Computed values

- PbTaNO2 (P4/mmm), on the lattice of BaTaNO2: DFT (LDA) shear modulus (Hill average) 107.0 GPa, Young's modulus (Hill average) 271.0 GPa, elastic constant C11 347.7 GPa, elastic constant C12 98.30 GPa, elastic constant C13 108.1 GPa